compound  symmetry  theory  result
HfS2  Pa-3  HSE06+D3(BJ)  computed minimum direct energy gap 1.492 eV
2H-vanadium ditelluride  -  rVV10  total magnetic moment per atom 0.3 μB per atom